compound; symmetry; system; functional; remark; result; observed
tetragonal diplatinum silicide; -; under biaxial strain of +3.6% in the (110) plane, other dimensions fixed; vdW-DF; doubtful: the differences between the cells may be largely numerical noise or rounding; lowest zone-center optical phonon frequency (negative if imaginary) 87.19 cm-1; -
BiIn3; No. 225; using the Li3Bi cell parameters; DFT-PBEsol; -; lowest zone-center optical phonon frequency (negative if imaginary) 147.2 cm-1; -
GeScSbSe4; No. 119; -; SevenNet-0 (machine-learned potential); -; lowest zone-center optical phonon frequency (negative if imaginary) -91.37 cm-1; -
MoTiN2; No. 194; under biaxial strain of -3% in the (0001) plane, other dimensions fixed; DFT-PBE; -; lowest zone-center optical phonon frequency (negative if imaginary) 139.2 cm-1; -
KSn2AsBr2; P-6m2; -; DFT-PBE; -; lowest zone-center optical phonon frequency (negative if imaginary) 42.99 cm-1; -
PdNi3; Cmmm; -; DFT-PBE; -; lowest zone-center optical phonon frequency (negative if imaginary) 106.5 cm-1; -
Fe6CuNi; P4/mmm; -; MACE-MPA-0 (machine-learned potential); -; lowest zone-center optical phonon frequency (negative if imaginary) 127.9 cm-1; -
CoNiSi4; P4/mmm; at 6 GPa; DFT-PBEsol; -; lowest zone-center optical phonon frequency (negative if imaginary) 192.1 cm-1; -
Cu3Mn; No. 221; -; DFT-PBE; not the ground state; lowest zone-center optical phonon frequency (negative if imaginary) 150.1 cm-1; -
BaTeSe; No. 69; -; DFT-PBEsol; -; lowest zone-center optical phonon frequency (negative if imaginary) -40.95 cm-1; -
2H-tungsten(IV) selenide; No. 194; (0001) in-plane biaxial strain of -1.6%; PBE+D3(BJ); -; "lowest zone-center optical phonon frequency (negative if imaginary) 28.06 cm-1; ε∞ (isotropic average) 13.10; direction-averaged n(0) 3.619"; unstrained WSe2 (P63/mmc): refractive index = 4.5
TiSnS2Se2; No. 156; (0001) in-plane biaxial strain of +1%; r2SCAN+rVV10; -; lowest zone-center optical phonon frequency (negative if imaginary) 25.67 cm-1; -
RuTaN2; No. 187; -; DFT-PBEsol; -; lowest zone-center optical phonon frequency (negative if imaginary) -173.2 cm-1; -
Ga2TeSe; No. 164; -1.2% strain applied along the [0001] axis; MACE-MPA-0+D3(BJ) (machine-learned potential); -; lowest zone-center optical phonon frequency (negative if imaginary) 23.35 cm-1; -
niobium(IV) selenide (NbSe2); -; 2D sheet, ε_biax = -0.5% in plane; DFT (LDA); -; lowest zone-center optical phonon frequency (negative if imaginary) 127.3 cm-1; -
GaScSb2; No. 156; -; DFT (LDA); -; lowest zone-center optical phonon frequency (negative if imaginary) 23.39 cm-1; -
SrTiO3; Amm2; -0.8% uniaxial strain along [100]; DFT-PBEsol; -; "lowest zone-center optical phonon frequency (negative if imaginary) 97.18 cm-1; direction-averaged n(0) 2.482"; unstrained SrTiO3 (cubic, Pm-3m): refractive index = 2.41 (mean index)
GeSi3; No. 11; -; CHGNet 0.3.0 (machine-learned potential); -; lowest zone-center optical phonon frequency (negative if imaginary) 49.16 cm-1; -
BiCd2; No. 191; -; DFT (LDA); -; lowest zone-center optical phonon frequency (negative if imaginary) -36.01 cm-1; -
wurtzite GaN; P63mc; -; DFT-PBEsol; -; lowest zone-center optical phonon frequency (negative if imaginary) 136.2 cm-1; -
cubic perovskite barium zirconium oxide; -; 4 GPa; DFT (LDA); -; lowest zone-center optical phonon frequency (negative if imaginary) 114.8 cm-1; -
WNb; No. 65; -; MACE-MPA-0 (machine-learned potential); -; lowest zone-center optical phonon frequency (negative if imaginary) 156.9 cm-1; -
BiLuO3; P3m1; -; DFT-PBE; -; "lowest zone-center optical phonon frequency (negative if imaginary) 77.76 cm-1; ε∞ (isotropic average) 6.077; direction-averaged n(0) 2.465"; -
bismuth oxyselenide (Bi2O2Se); No. 139; -; PET-OMat-S (machine-learned potential); -; lowest zone-center optical phonon frequency (negative if imaginary) 28.21 cm-1; -